Computed values

We ran HSE06+D3(BJ) on a complex of one sulfur vacancy and 2 fluorine atoms near the interface of amorphous Al2O3 on single-layer MoS2 (1.5 Å from interface 1 in monolayer MoS2) (remark: one site in one model; its depth differs with its charge; this method missed its lab check) and found that its isotropic HFCC (95Mo) of the atom with the largest spin population, charge state -1 is 57.7 MHz.